r2SCAN meta-GGA predicts that a neutral indium-site vacancy (V<sub>In</sub>) (site 1 of 2) in AlGaInSb<sub>3</sub> (space group Pm, #6) (48-atom simulation cell) has an average nearest-neighbor outward relaxation at the defect site of -0.439 Å and a max. displacement of host atoms of 0.599 Å.
HSE06 hybrid DFT gives the (010) surface of CaBiO2Cl (space group P21/m) (10.2 Å film) a computed E<sub>g</sub> of 4.2 eV.
SevenNet-0 (machine-learned potential) gives RuCu<sub>5</sub>Ni<sub>4</sub>Co<sub>4</sub> (space group Pm, #6) a polycrystalline shear modulus in the Voigt-Reuss-Hill approximation of 50.28 GPa, a polycrystalline Young's modulus (Hill) of 138.3 GPa, a maximum phonon frequency at Γ (simulation cell) of 305.0 1/cm, a mixing enthalpy with respect to R3m Co<sub>2</sub>Ni<sub>2</sub>Cu<sub>3</sub> and R3m Co<sub>2</sub>Ni<sub>2</sub>Ru<sub>3</sub> of 22.73 meV/atom, an isotropic Poisson ratio (VRH) of 0.376 and a polycrystalline P-wave velocity of 5.256 km s⁻¹.
DFT (PBEsol) gives Ti substituting for Sc (site 1 of 3) in MgSc3Pt2 (space group Pmc21) (1 in 12) a density of states N(E) averaged over approximately E<sub>F</sub> ± 0.4 eV of 0.803 states/eV per atom.
r²SCAN+D3(BJ) gives a neutral aluminum-site vacancy (V<sub>Al</sub>) (5-fold site) in Al<sub>3</sub>Zn<sub>4</sub>La<sub>2</sub>Si (space group P-4m2, #115) (40-atom simulation cell) a density of states N(E) averaged over approximately E<sub>F</sub> ± 0.4 eV of 0.300 states/eV per atom.
HSE06 hybrid DFT predicts that a (11-20) slab of Ga<sub>5</sub>N<sub>2</sub>PAs<sub>2</sub> (space group R3m, #160) (thickness t = 3.6 Å) has a computed E<sub>g</sub> of 2.8 eV.
r2SCAN meta-GGA gives a lithium atom occupying a palladium lattice site (Li<sub>Pd</sub>) (4-fold site) in Al<sub>4</sub>CuPd<sub>3</sub>La<sub>2</sub> (space group P-4m2, #115) (1 out of 12) a unit-cell edge length a of 4.406 Å, a c-axis length of 10.11 Å, an average nearest-neighbor distance at the 4-coordinate dopant site of 2.605 Å and a relative change in volume per atom of 0.465 %.
DFT-LDA gives a neutral Al-on-Sc antisite in ScAlCl6 (space group R3) (32-atom cell, from the pure elements) (remark: doubtful: it includes the strain energy of another functional's geometry) a formation energy of 2.4 eV.